Calculated properties

1. atomic O adsorbed on Si-terminated tetragonal MoSi2(112) precovered with 12.1 O per nm², 1.24 nm² cell: optB88-vdW//rev-vdW-DF2 (remark: the same calculation in rev-vdW-DF2 missed its lab check on clean surfaces; the surface itself rearranges; the layer rearranges into a higher form than its reference, and a lower one may exist; the layer has a lower arrangement that the search missed; may include a further rebuilding of the surface) E_f (vs. H2O(g), H2(g)) -0.73 eV, ΔΔE_ads vs. clean surface (positive = weaker binding) 0.29 eV
2. ClF3 adsorbed on silanol-terminated α-cristobalite SiO2(101), 4.9 single (non-geminal) silanols per nm², coverage 0.61 per nm², intact: r2SCAN+rVV10 (remark: at best metastable, as a reacted form is lower in r2SCAN+rVV10) total Bader charge summed over the adsorbate atoms, net of nuclear charge -0.09 e, shift in the local vacuum level above the surface upon adsorption 0.00 eV
3. zincblende silicon carbide, Cu diffusing interstitially, path: the lowest for long-range travel, charge +1: r2SCAN meta-GGA (remark: not checked against measurements) activation energy for migration under hydrostatic strain, volume change -1.5% 1.746 eV, activation energy for migration under hydrostatic strain, volume change +1.5% 1.665 eV, lowest migration barrier over all orientations under -2% biaxial strain in the (001) plane 1.770 eV, lowest migration barrier over all orientations under +2% biaxial strain in the (001) plane 1.621 eV, E_m under [110] uniaxial stress at -1% strain (most favourable orientation) 1.688 eV, E_m under [110] uniaxial stress at +1% strain (most favourable orientation) 1.655 eV
4. amorphous In-Ga-Zn oxide (In:Ga:Zn = 2:1:1), In atom (bonded to 6 O; 2.69 Å from the defect) at an O vacancy (charge 0; the missing O was bonded to 2 In and 1 Ga; nearest metals In at 1.6 Å, In at 1.8 Å, In at 2.7 Å, Ga at 2.8 Å and Ga at 3.4 Å): r2SCAN meta-GGA (remark: such values missed their lab check, which had only other elements; a learned potential made the glass) ¹¹⁵In nuclear quadrupole coupling constant (C_Q) -131 MHz, electric field gradient asymmetry parameter 0.26